{"formula": "KLi₂SbSe₄", "sg": "I4̄2m, No. 121", "case": "bromine substitutional on selenium, on 1 of 16 sublattice sites", "xc": "PBEsol", "net spin magnetization integrated over the cell [μ_B]": 0.924, "maximum spin magnetic moment on a single atom [μ_B]": 0.148}
{"formula": "(112̄0)-oriented YNiCuZn surface", "sg": "R3m, No. 160", "case": "t_film = 8.3 Å", "xc": "rMS-RPBEl", "N(E) within ~0.2 eV of EF [states/eV per atom]": 0.594}
{"formula": "(010)-oriented GaAl₄As₂Sb₃ surface", "sg": "Cm, No. 8", "case": "t_film = 8.4 Å", "xc": "r²SCAN", "surface energy σ [J/m^2]": 0.67}
{"formula": "Co₂Ag₃Al₃", "sg": "Cm, No. 8", "xc": "r²SCAN", "N(E) within ~0.2 eV of EF [states/eV per atom]": 0.324, "electron spin polarization in an energy window around EF [%]": -25.53, "maximum spin magnetic moment on a single atom [μ_B]": 1.790}
{"formula": "(100)-oriented BaSr₃Pd surface", "sg": "I4mm, No. 107", "case": "t_film = 6.0 Å", "xc": "PBEsol", "N(E) within ~0.2 eV of EF [states/eV per atom]": 0.719}
{"formula": "ScGeTaO₆", "sg": "P4₂nm, No. 102", "xc": "HSE12", "theoretical maximum bandgap in the neighbourhood of the Fermi energy [eV]": 4.532, "theoretical E_gap (HOMO-LUMO) [eV]": 4.532}
{"formula": "Hf₂VS₄Te₂", "sg": "C2/m, No. 12", "case": "nanosheet, number of layers: 2", "xc": "BEEF-vdW", "magnetization M [μB/atom]": 0.17}
{"formula": "Y₄RuIr", "sg": "C2/c, No. 15", "case": "palladium substitutional on iridium, on 1 of 4 sublattice sites", "xc": "MS0", "N(E) within ~0.4 eV of EF [states/eV per atom]": 0.821}
{"formula": "TiMo₃S₂Te₆", "sg": "P3m1, No. 156", "xc": "rVV10", "N(E) within ~0.4 eV of EF [states/eV per atom]": 0.360}
{"formula": "ZrCuAl₂", "sg": "C2/m, No. 12", "case": "tantalum substitutional on zirconium (16-fold site), on 1 of 9 sublattice sites", "xc": "PBEsol", "N(E) within ~0.4 eV of EF [states/eV per atom]": 0.303}
{"formula": "TiWNiCu", "sg": "P4mm, No. 99", "xc": "PET-OMat-S (machine-learned potential)", "compression modulus [GPa]": 178}
{"formula": "Mg₃Ga₂SnO₈", "sg": "Cm, No. 8", "case": "neutral oxygen vacancy (site 2 of 8), 28-atom host supercell, chemical potentials taken from the elemental phases", "xc": "optB88-vdW", "remark": "doubtful: it includes the strain energy of another functional's geometry", "E_f [eV]": 4.81}
{"formula": "Ba₂Pt₂Al₃", "sg": "C2/m, No. 12", "xc": "r²SCAN", "Ba–neighbour distance averaged over the 15 closest atoms [Å]": 3.636}
{"formula": "(100)-oriented AgCuTeO surface", "sg": "P4/nmm, No. 129", "case": "t_film = 7.5 Å", "xc": "SG4", "remark": "doubtful: this method may have relaxed the cell to another structure than the given one", "surface energy σ [J/m^2]": 0.22}
{"formula": "Ta₄W₂Mo₃", "sg": "P3̄m1, No. 164", "xc": "SevenNet-l3i5 (machine-learned potential)", "V/N [Å3/atom]": 16.8}
{"formula": "(100)-oriented Sc₄Ru₃Fe surface", "sg": "I4/mmm, No. 139", "case": "t_film = 8.9 Å", "xc": "r²SCAN", "remark": "doubtful", "electron spin polarization in an energy window around EF [%]": -22.54}
{"formula": "(010)-oriented Hf₂ZrTiN₂ surface", "sg": "Amm2, No. 38", "case": "t_film = 7.5 Å", "xc": "HSE06", "theoretical Eg [eV]": 0.00}
{"formula": "Ca₅Ge₃H", "sg": "Fmmm, No. 69", "case": "bismuth substitutional on germanium (9-fold site), on 1 of 12 sublattice sites", "xc": "HSE06", "ΔE_sub [eV]": -0.68}
{"formula": "SrPdAgAs₂", "sg": "P4/nmm, No. 129", "xc": "r²SCAN", "V/N [Å3/atom]": 21.0}
{"formula": "Sc₂FePt", "case": "(110)-oriented film, ~11 Å thick, outermost Fe replaced by Ru", "xc": "PBEsol", "work function Φ [eV]": 4.12}
{"formula": "Sn₂GeS₂Se₄", "sg": "C2/m, No. 12", "case": "nanosheet, 1-layer", "xc": "r2SCAN+D3(BJ)", "theoretical Eg [eV]": 0.75}
{"formula": "TiPd3", "sg": "I4/mmm", "case": "(100) surface, 3.9 Å film", "xc": "PBEsol", "N(E) within ~0.2 eV of EF [states/eV per atom]": 1.032}
{"formula": "ZnBi₂F₁₂", "case": "nanosheet", "xc": "LDA", "E_vac − E_VBM [eV]": 10.81}
{"formula": "Ti8PbO9", "sg": "R3m", "case": "far pair", "xc": "HSE06", "N(E) within ~0.4 eV of EF [states/eV per atom]": 0.206}